Simulation summary

Calculations on HI(ads) → H(ads) + I(ads) over Ir(111) at 2.9 nm⁻² CH2CHCH2 precoverage (surface cell area 1.03 nm²) with rev-vdW-DF2 (remark: this method missed its lab check on clean surfaces' barriers; an adsorbed state may be short-lived; no saddle, as the path falls straight to the products) yield an energy of the highest point on the proposed path relative to the adsorbed reactant of 0.01 eV.
Calculations on the reaction SiH4* → SiH3* + H* on Ru(10-15) precovered with 5.9 Si per nm² (1.35 nm² cell) with rev-vdW-DF2 (remark: this method missed its lab check on clean surfaces' barriers; it may split as it lands; no saddle was found on the path) yield an energy of the highest point on the proposed path relative to the adsorbed reactant of 0.00 eV.
Calculations on BCl2* → BCl* + Cl* on Rh(100) with rev-vdW-DF2 (remark: this method missed its lab check; no saddle was found on the path) yield an energy of the highest point on the proposed path relative to the adsorbed reactant of 0.26 eV.
With RPBE//rev-vdW-DF2, we obtain for the reaction MoCp2Cl2* → MoCpCl2* + (Cp)* on Mo(110) precovered with 5.7 CH3 per nm² (1.75 nm² cell) (remark: an adsorbed state may be short-lived; no saddle, and the path may rise further; the reactant is unbound in this method, so this means little) an energy of the highest point on the proposed path relative to the adsorbed reactant of 0.20 eV.
With r2SCAN+rVV10//rev-vdW-DF2, we obtain for Hf(NH)F4(ad) → Hf(HF)NF3(ad) on HfN(100) (Hf/N-terminated) (remark: the same calculation in rev-vdW-DF2 missed its lab check; no saddle, and the path may rise further) an energy of the highest point on the proposed path relative to the adsorbed reactant of 3.65 eV.